Computed values

We ran RPBE ΔSCF on r²SCAN+rVV10 geometries on a surface Rh atom (bonded to 9 Rh, and to Cl of the adsorbate; level with the adsorbate-free surface's top heavy atom; one of 3 alike) beside the adsorbed product of the step TiCl4 → TiCl3* + Cl* on bare Rh(111) (coverage 1.01 per nm²) (remark: its lab check passed, but had no case like this; the product may have lower forms) and found that its core-level Rh 3d5/2 binding energy (from the Fermi level, calibrated to one measured line) is 306.90 eV and its core-level Rh 3d5/2 binding-energy shift (relative to the substrate's own line) is -0.32 eV.